Computed values

| Compound | Case | Functional | Remark | Energy of the reversed state relative to the start, with the dopants left in place [meV per formula unit] | Spontaneous polarization (half the charge switched along c) [μC/cm²] |
|---|---|---|---|---|---|
| vacancy-compensated Mg-doped Pca2₁ HfO2, Mg on 6.25% of cation sites and vacancies on 3.12% of O sites | (111) film at 0% biaxial strain, one quasi-random Hf30Mg2O62 cell, uniform polarization reversal with the polar and spacer layers swapping roles | DFT (LDA) | not checked against measurements | 41.2 | 48.7 |
| Hf0.5Zr0.5O2 (polar orthorhombic, No. 29) doped with Sc and W on 12.5% and 6.25% of the cation sites respectively | stress-free, one quasi-random Hf13Zr13Sc4W2O64 cell, uniform polarization reversal with the polar and spacer layers swapping roles | DFT-PBEsol | not checked against measurements | -0.8 | 49.7 |
| vacancy-compensated Cr-doped Pca2₁ Hf0.5Zr0.5O2, Cr on 18.8% of cation sites and vacancies on 4.69% of O sites | stress-free, one quasi-random Hf13Zr13Cr6O61 cell, uniform polarization reversal through the tetragonal structure | DFT (r2SCAN) | not checked against measurements; an electronic state is unsure; the tetragonal structure is no minimum here, so the path may pass by others | 66.3 | 34.5 |
| polar orthorhombic (Pca21) Hf0.5Zr0.5O2 with S on 6.25% of the anion sites | stress-free, one quasi-random Hf16Zr16O60S4 cell, uniform polarization reversal through the tetragonal structure | DFT (LDA) | not checked against measurements; the tetragonal structure is no minimum here, so the path may pass by others | -0.1 | 67.8 |